First-principles data

GGA-PBEsol gives the band of the symmetric C-H stretch of CH3 bonded to C (mixed with the antisymmetric C-H stretch of CH2 bonded to C and N; the higher in wavenumber of 2 such; one mode per cell) at the reacting site before the step (O)2Hf(NEtMe)2* + H2O → (O)2Hf(NEtMe)(OH)* + HNEtMe (earlier: Hf(NEtMe)4 binds at O-H and loses NEtMe as HNEtMe, then the grafted group loses NEtMe as HNEtMe to another O-H) on amorphous SiO<sub>2</sub> with 4.1 OH/nm² (in-plane cell area of 1.5 nm²) (remark: not checked against measurements; one small patch, and a learned potential made the glass; rough, from few k-points) an infrared intensity (per cell, summed over both in-plane directions) of 8.7 km/mol. GGA-PBEsol gives the band of the skeletal bend at C bonded to two C and Si (mixed with the skeletal bend at CH bonded to two C; one mode per cell) at the reacting site after the step Si-H* + SiPh(OMe)3 → Si-SiPh(OMe)2* + MeOH on H-terminated Si(100)-(2×1) (one H per dimer atom) (in-plane cell area of 1.2 nm²) (remark: not checked against measurements; the product may have lower forms) an infrared intensity (per cell, field normal to the surface) of 0.0 km/mol. r2SCAN+rVV10 predicts that the band of the Zn-C stretch of CH2 bonded to C and Zn (one mode per cell) at the reacting site after the step ZnEt2 → ZnEt* + Et* on clean Ru(0001) surface (in-plane cell area of 1.0 nm²) (remark: not checked against measurements; the product may have lower forms) has an infrared intensity (per cell, field normal to the surface) of 5.5 km/mol.